{"formula": "Pt2Zr2Mg", "sg": "P4/mbm", "case": "neutral Pt-on-Zr antisite defect, 30 atoms per supercell, pure elements as reference", "xc": "MACE-MPA-0 (machine-learned potential)", "energy of formation [eV]": 1.19}
{"formula": "Zr3Ir2RhGa3", "sg": "P-62m", "case": "(10-10) surface, 12.4 Å film", "xc": "HISS", "WF [eV]": 4.22}
{"formula": "AgCsS3", "sg": "C2/c", "xc": "r²SCAN", "a-axis length [angstrom]": 6.141, "cell parameter along the b axis [angstrom]": 13.37, "c-axis lattice parameter [angstrom]": 7.600, "ρ [g/cm^3]": 3.909, "mean nearest-neighbour (NN) spacing [angstrom]": 2.443, "β (conventional cell) [deg]": 113.4}
{"formula": "SnSi5", "sg": "P1", "case": "As-on-Si substitution (site 8 of 10), sublattice concentration 1/30", "xc": "GGA-PBEsol", "remark": "doubtful", "energy of substitution [eV]": 0.44}